ordered MgS0.25Se0.75 (Pmn21), As-for-S substitution, 1 in 8
functional: TASK
net spin moment of the cell: 1 μB
largest spin moment on one atom: 0.365 μB

Lu4Na4S3Se5 (Cm)
functional: HSE06
mean distance from Se to its 6 nearest neighbours: 2.886 Å
mean distance from S to its 6 nearest neighbours: 2.874 Å

BaOSnSr2 (P4/mmm)
functional: r²SCAN
remark: doubtful: two programs disagree under PBEsol
lattice constant c: 5.361 Å
mean distance from Ba to its 2 nearest neighbours: 2.681 Å

CaGeP2Sn (R3m)
functional: LDA
remark: doubtful
refractive index at 589 nm: 4.828

PtCuGa4 (P4/mmm), (101) surface, 10.1 Å film
functional: HISS+SOC
theoretical band gap: 0.0 eV

GeMn4S8 (F-43m)
functional: PBEsol
bulk modulus: 88 GPa

zincblende GaSb, Pt-for-Ga substitution, 1 in 16
functional: PBEsol
remark: doubtful: it includes the strain energy of another functional's geometry
substitution energy: 0.8 eV

SnTe3(110) (P4/mmm), 15.7 Å film
functional: HSE06
remark: doubtful: it includes the strain energy of another functional's geometry
surface energy: 0.1 J/m2

Ge2SnTe3 (P3m1), neutral Ge vacancy (site 2 of 2), 24-atom cell, from the pure elements
functional: optB88-vdW
remark: doubtful: it includes the strain energy of another functional's geometry
formation energy: 0.4 eV

CrB-type NbB (Cmcm), (100) surface, 8.2 Å film
functional: HSE06
density of states within about 0.2 eV of the Fermi level: 0.391 states/eV per atom

MoPd3Pt3 (P63/m)
functional: PBEsol
density of states within about 0.4 eV of the Fermi level: 0.908 states/eV per atom
shear modulus (Hill average): 86.92 GPa
Young's modulus (Hill average): 234.4 GPa
elastic constant C11: 384.9 GPa
elastic constant C12: 195.7 GPa
elastic constant C13: 179.5 GPa

KBiTe2 (R-3m), (10-10) surface, 7.8 Å film
functional: revTPSS
theoretical band gap: 0.0 eV

IrPt3Sb8(0001) (R-3), 3.7 Å film
functional: r2SCAN+rVV10+SOC
work function: 4.6 eV

Al9Co4Ni2 (R3)
functional: PBEsol
volume: 13 Å³/atom

CuGe2La2Pd (P-6m2)
functional: HSE06
density of states within about 0.2 eV of the Fermi level: 0.320 states/eV per atom

HfCoAl2 (Cmcm), (001) surface, 13.2 Å film
functional: MACE-MPA-0 (machine-learned potential)
surface energy: 2.1 J/m2